First-principles data

We ran r2SCAN+rVV10 on triclinic Pr5C2Br8 (No. 2) and found that its electron DOS mass mde is 2.2 mₑ, its NC (300 K) is 8.3e+19 per cm³, its energy separation between the two lowest conduction bands is 0.10 eV, its effective mass (holes) is 1.3 mₑ, its hole DOS effective mass is 1.8 mₑ and its effective DOS Nv (T = 300 K) is 5.8e+19 per cm³.

When monoclinic Na2SrBr2Cl2 (No. 12) is calculated with r2SCAN+rVV10, the electron DOS mass mde is 0.38 mₑ, the NC (300 K) is 5.9e+18 per cm³, the energy separation between the two lowest conduction bands is 0.48 eV, the effective mass (holes) is 2.0 mₑ, the hole DOS effective mass is 5.0 mₑ and the effective DOS Nv (T = 300 K) is 2.8e+20 per cm³.

We ran r2SCAN on orthorhombic intermetallic Ca3Cu9Ga2 (No. 71) and found that its occupation n_3d per Cu atom is 9.8, its occupied Cu 3d band center relative to the Fermi level is -3.14 eV, its occupation n_4s per Ga atom is 1.5, its occupied Ga 4s band center relative to the Fermi level is -6.71 eV, its occupation n_4p per Ga atom is 3.1 and its occupied Ga 4p band center relative to the Fermi level is -3.01 eV.

We ran r2SCAN+rVV10 on orthorhombic barium nickel neptunium sulfide Ba2NiNpS5 (No. 36) and found that its average QTAIM charge of Ba is 1.48 e, its average QTAIM charge of Ni is 0.74 e, its average QTAIM charge of Np is 2.01 e and its average QTAIM charge of S is -1.14 e.

We ran r2SCAN+U on monoclinic nickel gallium vanadium oxide NiGa2VO6 (No. 15) and found that its electron effective mass along [001] is 2.3 mₑ and its effective electron mass along a* is 49 mₑ.

We ran r2SCAN on tetragonal yttrium magnesium silicide YMgSi2 (No. 141) and found that its average Bader volume of Y is 16.7 Å3, its average Bader volume of Mg is 7.5 Å3 and its average Bader volume of Si is 27.4 Å3.

We ran r2SCAN on SrGa3Al9O19 (P63/mmc) and found that its occupation n_4s per Ga atom is 0.5, its centroid of the occupied Ga 4s PDOS (E_VBM = 0) is -6.49 eV, its occupation n_4p per Ga atom is 0.8, its centroid of the occupied Ga 4p PDOS (E_VBM = 0) is -4.33 eV, its occupation n_3p per Al atom is 0.7 and its centroid of the occupied Al 3p PDOS (E_VBM = 0) is -4.06 eV.

When EuPaAs2 (R-3m) is calculated with r2SCAN+rVV10, the E_form is -1.4 eV per atom.

We ran r2SCAN+rVV10 on monoclinic Sn2SF2 (No. 12) and found that its effective mass of electrons along the crystallographic b axis is 0.37 mₑ, its CB effective mass me* at 5° from the a* direction is 0.50 mₑ and its conduction-band effective mass at 5° from the c axis is 1.2 mₑ.

We ran r2SCAN on the 193Ir Mössbauer spectrum of hexagonal intermetallic Hf3Ti2Ir3 (No. 193) and found that its Ir Mössbauer isomer shift with respect to iridium metal is 2.08 mm/s.

We ran r2SCAN+U on monoclinic cesium iron oxide Cs4Fe2O5 (No. 15) and found that its average QTAIM charge of Cs is 0.82 e, its average QTAIM charge of Fe is 1.69 e and its average QTAIM charge of O is -1.33 e.

We ran r2SCAN on Ba2MnSe2F2 (P-4m2) and found that its C11 is 94.7 GPa, its C12 is 25.0 GPa, its C13 is 39.0 GPa, its C33 is 60.5 GPa, its C44 is 33.4 GPa and its C66 is 21.1 GPa.

We ran r2SCAN+rVV10 shifted to the HSE06 gap on C10H10CuN4O6 (P21/c) and found that its direct absorption onset at α = 1 μm⁻¹ is 4.08 eV, its calculated optical absorption onset relative to Eg is 0.33 eV, its direct absorption onset at α = 10 μm⁻¹ is 5.20 eV, its direct contribution to the absorption coefficient at 589 nm is 0.00 per μm and its ideal solar cell efficiency for a 0.5 μm thick absorber with direct absorption only is 0.1 %.

When Sc2RuC2 (P4/mbm) is calculated with r2SCAN, the N(EF) is 0.22 per eV per atom.

We ran r2SCAN with spin–orbit coupling on rhombohedral Li2Mg3GeSi (No. 160) and found that its r2SCAN band gap with spin-orbit coupling is 0.22 eV.

We ran r2SCAN+rVV10 on Na2LiY3Se6 (C2/m) and found that its me*[100] is 0.45 mₑ, its effective mass of electrons along the crystallographic b axis is 0.45 mₑ and its conduction-band effective mass normal to the (001) plane is 0.64 mₑ.

We ran r2SCAN on orthorhombic NiSbF (No. 31) and found that its minimum nickel–fluorine bond distance d_min is 2.01 Å and its minimum nickel–antimony bond distance d_min is 2.59 Å.

When the 119Sn Mössbauer spectrum of monoclinic intermetallic Zr4Co2In3Sn2 (No. 10) is calculated with r2SCAN, the tin isomer shift referenced to SnO2 or CaSnO3 is 1.85 mm/s, the tin quadrupole splitting Δ is 1.09 mm/s, the zz component of the Sn electric-field-gradient tensor in its principal axis system is -12.7 ×10²¹ V/m² and the asymmetry parameter of the electric field gradient at Sn is 0.49.

We ran r2SCAN+rVV10 on Mg(SCN)2·4H2O (P21/c) and found that its occupation n_2p per O atom is 5.1, its centroid of the occupied O 2p PDOS (E_VBM = 0) is -5.09 eV, its occupation n_3p per S atom is 4.3 and its centroid of the occupied S 3p PDOS (E_VBM = 0) is -1.93 eV.

We ran r2SCAN+U shifted to the HSE06 gap on monoclinic FeTaO4 (iron(III) tantalate) (No. 13) and found that its direct absorption onset at α = 1 μm⁻¹ is 3.73 eV, its calculated optical absorption onset relative to Eg is 0.09 eV, its direct absorption onset at α = 10 μm⁻¹ is 4.08 eV, its direct contribution to the absorption coefficient at 589 nm is 0.00 per μm and its ideal solar cell efficiency for a 0.5 μm thick absorber with direct absorption only is 0.5 %.

When Sb2XeF14 (P-1) is calculated with r2SCAN with spin–orbit coupling, the valence-band spin splitting Δv is 0.00 meV, the valence-band spin-splitting coefficient α is 0.00 eV Å, the conduction-band spin splitting Δc is 0.00 meV and the spin-splitting coefficient α for conduction electrons is 0.00 eV Å.

We ran r2SCAN on cubic intermetallic CoInSn (No. 216) and found that its free-carrier plasma frequency is 3.83 eV, its Fermi-surface rms average of vF is 3.96 ×10⁵ m/s and its bulk resistivity × electron mean free path is 14.3 ×10⁻¹⁶ Ω m².

When orthorhombic intermetallic Hf2Zr3In (No. 26) is calculated with r2SCAN, the resistivity–mean free path product along the worst axis is 29.9 ×10⁻¹⁶ Ω m².

We ran r2SCAN on C40 niobium digermanide and found that its compression modulus is 155 GPa.